## bare ruthenium(0001), reaction [C2H3O2]* + Ti(NMe2)4 → NMe2* + [C2H3O2]Ti(NMe2)3* (Ti(NMe2)4 = tetrakis(dimethylamido)titanium) at a full inhibitor layer of acetic acid (bound by AcOH → C2H3O2* + ½ H2; 7.6 per nm²), lateral cell area 1.57 nm², under 10 Pa of gas
transition-state theory on rev-vdW-DF2//r2SCAN+rVV10 results
remark: not checked against measurements; a surface atom is drawn up, over an unknown barrier; from a constrained structure, not a true saddle; its electronic state is in doubt; the final products' energy is unknown; with estimated vibrations
log₁₀ of the net reaction rate per surface site (s⁻¹) at 150 °C, side reactions ignored: -76.1
log₁₀ of the net reaction rate per surface site (s⁻¹) at 250 °C, side reactions ignored: -62.9
log₁₀ of the net reaction rate per surface site (s⁻¹) at 350 °C, side reactions ignored: -53.9

## aqueous half-reaction [Fe(C2H5NO2)(OH)(H2O)4]²⁺ + e⁻ ⇌ [Fe(C2H4NO2)(H2O)4]⁺ + H2O, ligand, in any protonation state: glycinate
ωB97M-V/SMD//B3LYP-D4 with 12 explicit outer waters results
remark: the method's mean absolute error on like measurements is 0.19 V
standard reduction potential E° versus the standard hydrogen electrode: 0.74 V

## amorphous In-Ga oxide (In:Ga = 2:1), O atom (bonded to 2 In and 1 Ga at 1.88 to 2.14 Å), defect-free, quenched sample 2
HSE06 on r2SCAN geometries results
remark: such values missed their lab check; a learned potential made the glass
¹⁷O C_Q: 6.22 MHz

## (101) surface of rutile (P42/mnm) TiO2, with water at a chemical potential of -1.5 eV from a free molecule's energy at 0 K, lowest termination found
r2SCAN+rVV10 results
remark: not checked against measurements
water coverage: 2.0 H2O per nm²